Simulation summary

BaAl₂ (space group P4/nmm, No. 129) by r2SCAN meta-GGA => volume 29 Å³/atom
Ir₄Cd₂B₃ (space group Pmm2, No. 25) by r2SCAN+rVV10 => volume 13 Å³/atom
Li₂GeMoO₆ (space group R3, No. 146) by r2SCAN+rVV10 => volume 10 Å³/atom
KSr₅TaO₈ (space group I4mm, No. 107) by r2SCAN meta-GGA => volume 16 Å³/atom